DFT results

## Ag10P2S8ICl3 [No. 8]
PBE results
energy of mixing ΔE_mix (reference states: Ag5PS4Cl2 and Ag5PS4I2, both in space group Amm2): -0.069 meV/atom